DFT results

1. am-InGaZnO4 with a surface OH concentration of 6.9 per nm², surface Ga atom (bonded to 3 O, and to O of the adsorbate; 1.3 Å below the adsorbate-free surface's top heavy atom) beside intact adsorbed hexafluoroacetylacetone (enol), adsorbed at a surface density of 0.86 × 10¹⁴ per cm²: r2SCAN+rVV10 (remark: one small patch, and a learned potential made the glass; the surface is metastable, as it has a lower form; at best metastable, as a reacted form is lower; a bond of the surface opens) shortest Ga–O bond length 1.83 angstrom, longest Ga–O bond length 1.87 angstrom, Ga–O bond length to the adsorbate 1.90 angstrom